DFT results

Compound; Space group; Functional; Result
Ba2N2S; C2/c; r2SCAN+rVV10; "me* (DOS) 0.97 mₑ; 300 K effective density of conduction-band states NC 2.4e+19 cm⁻³; gap to the next-higher conduction band in the same spin channel 0.06 eV; hole effective mass 2.7 mₑ; hole density-of-states effective mass 4.8 mₑ; valence-band effective DOS at 300 K 2.6e+20 cm⁻³"
PdO₂; P6₃mc; r2SCAN+rVV10; "me* (DOS) 2.8 mₑ; 300 K effective density of conduction-band states NC 1.2e+20 cm⁻³; splitting between the lowest and second-lowest conduction bands 0.67 eV; hole effective mass 4.2 mₑ; hole density-of-states effective mass 14 mₑ; valence-band effective DOS at 300 K 1.3e+21 cm⁻³"
CsBe₂SbBr₈; R3̄; r2SCAN+rVV10; "me* (DOS) 5.9 mₑ; 300 K effective density of conduction-band states NC 3.6e+20 cm⁻³; splitting between the lowest and second-lowest conduction bands 0.00 eV; hole effective mass 3.0 mₑ; hole density-of-states effective mass 9.3 mₑ; valence-band effective DOS at 300 K 7.1e+20 cm⁻³"
Cs₂FeSnBr₆; Immm; r2SCAN+U+rVV10; "me* (DOS) 1.6 mₑ; 300 K effective density of conduction-band states NC 5.2e+19 cm⁻³; gap to the next-higher conduction band in the same spin channel 0.12 eV; hole effective mass 1.0 mₑ; hole density-of-states effective mass 2.1 mₑ; valence-band effective DOS at 300 K 7.4e+19 cm⁻³"